DFT results

compound & symmetry & system & functional & remark & result \\
\hline
CuAgAuY$_3$Mg$_3$ & #143 & - & HISS & - & density of states N(E) averaged over approximately E$_F$ ± 0.4 eV 0.638 states/eV per atom \\
Sr$_2$B$_2$S$_5$ & #1 & silver substitutional on strontium (8-fold site), 1-in-8 replacement & PBEsol & - & total spin moment m$_s$ of the cell 1 μ_B; maximum local spin moment 0.201 μ_B \\
In$_3$Ag$_3$Ni$_4$ & #164 & gallium substitutional on indium (11-fold site), 1-in-9 replacement & r2SCAN & - & lattice parameter a 4.285 Å; unit cell dimension c 10.33 Å; mean dopant-site bond length (CN = 11) 2.779 Å; relative change in mean atomic volume -1.109 % \\
RhCr$_2$ & #227 & vanadium substitutional on chromium, 1-in-16 replacement & r2SCAN & - & density of states N(E) averaged over approximately E$_F$ ± 0.4 eV 0.791 states/eV per atom \\
In$_2$SbAsSn$_2$S$_2$ & #6 & - & PBEsol & - & computed bandgap energy 0.00 eV \\
Ta$_{15}$PbBaO$_{32}$ & #146 & - & LAK & doubtful: it includes the strain energy of another functional's geometry & ΔH$_f$ -3.01 eV atom⁻¹ \\
ZnCdMgSe$_3$(010) surface & #44 & slab thickness = 8.3 Å & HSE06 & - & computed lowest direct bandgap 2.771 eV \\
In$_4$SiGeS$_{10}$ & #1 & - & HSE06 & - & ΔH$_f$ -0.53 eV atom⁻¹ \\
YPd2Sb & - & (11-20) film, about 11 Å thick (on the ordered crystal's own axes), with Au for the outermost Pd & BLYP & - & density of states N(E) averaged over approximately E$_F$ ± 0.2 eV 0.522 states/eV per atom \\
Sc2NS & P63/mmc & (11-20) surface, 8.3 Å film & optPBE-vdW & doubtful: it includes the strain energy of another functional's geometry & specific surface energy 1.69 J/m^2 \\
trigonal InNa$_3$Cl$_6$ & - & sulfur substitutional on chlorine, 1-in-24 replacement & r²SCAN+rVV10 & - & total spin moment m$_s$ of the cell 1 μ_B; maximum local spin moment 0.698 μ_B \\
InCu$_6$Ag & #187 & iron substitutional on copper (site 1 of 2), 1-in-18 replacement & r2SCAN & - & lattice parameter a 5.341 Å; unit cell dimension c 4.332 Å; mean dopant-site bond length (CN = 12) 2.667 Å; relative change in mean atomic volume 0.496 % \\